Computed values

WO3 (P21/c) by GGA-PBEsol (remark: doubtful) => electron effective mass m* 0.55 m_0
α-BeCl2 (Ibam) by r²SCAN+D3(BJ) => electron effective mass m* 0.61 m_0
trigonal Al₄Se₃S (P3m1) by r²SCAN+D3(BJ) => electron effective mass m* 0.74 m_0
TlI, 2D slab, +0.5% biaxial strain in its plane by r2SCAN meta-GGA => electron effective mass m* 0.27 m_0
pre-perovskite TiPbO₃ by optB88-vdW => electron effective mass m* 1.06 m_0
Ti2N2O (Cmc21), -0.75% biaxial strain in the (010) plane by GLLB-SC => electron effective mass m* 1.00 m_0
HfSnS4 (Imma) by GGA-PBE => electron effective mass m* 0.18 m_0
lithium niobate-type ZnGeO₃, +1% biaxial strain in the (10-10) plane by DFT-LDA => electron effective mass m* 0.23 m_0
monoclinic Sn₃GeO₄ (Cm), at 8 GPa by DFT-LDA => electron effective mass m* 0.25 m_0
PbCdS2O6 (Pm), +1.5% biaxial strain in the (001) plane by GGA-PBEsol => electron effective mass m* 1.12 m_0
trigonal BaGeCO (P3m1) by PBE+D3(BJ) => electron effective mass m* 0.14 m_0
rhombohedral In₂Sc₃N₅ (R3̄m) by GGA-PBE => electron effective mass m* 0.62 m_0
tetragonal AlInCu₂Se₄ (I4̄) by GLLB-SC => electron effective mass m* 0.11 m_0
tetragonal LiKTe (P4/nmm), +1.5% biaxial strain in the (001) plane by DFT-LDA => electron effective mass m* 0.24 m_0
trigonal MoHfCdO₆ (P312) by r2SCAN meta-GGA => electron effective mass m* 1.38 m_0
HgZnBr₄, 2D slab, +3.6% biaxial strain in its plane by PBE+D4 (remark: doubtful) => electron effective mass m* 0.40 m_0
trigonal Mo₂S₃Se (P3m1), +2.4% uniaxial strain along [1-100] by GFN1-xTB (tight binding) (remark: doubtful: it relaxed to a cell whose proportions differ from the given one's by over 8%) => electron effective mass m* 0.81 m_0
tetragonal NaTlI₂ (P4/mmm) by DFT-LDA => electron effective mass m* 0.40 m_0
MgZn5O6 (Cm) by GGA-PBE => electron effective mass m* 0.19 m_0
trigonal Cu₂AuI₃ (P3m1), +1.2% uniaxial strain along [11-20] by GLLB-SC => electron effective mass m* 0.14 m_0
trigonal Zn₂MgO₃ (P3m1), -4.5% biaxial strain in the (10-10) plane by GGA-PBE => electron effective mass m* 0.23 m_0
β-GaInO₃ by GGA-PBE => electron effective mass m* 0.20 m_0
HfSi3O8 (C2) by optB88-vdW => electron effective mass m* 0.59 m_0
K2CdSe2O6 (R-3m) by r2SCAN meta-GGA => electron effective mass m* 0.68 m_0